Simulation summary

| formula | space group | theory | result |
|---|---|---|---|
| Mo2As | P4/nmm | DFT (r2SCAN) | ΔEf 0.0 eV atom⁻¹ |
| Al1 Au1 Ti1 | P6₃/mmc | DFT (r2SCAN) | shear modulus 63 GPa; Young's modulus (Y) 164 GPa |
| AgZn2AlO4 | I-42m | DFT (r2SCAN) | largest eigenvalue of κ_lat (r2SCAN, phonon BTE, T = 300 K) 4.49 W/m-K |
| Ba1 Cu1 Ge1 (101̄2) surface | P6₃/mmc | DFT (PBEsol) | electron work function 3.1 eV |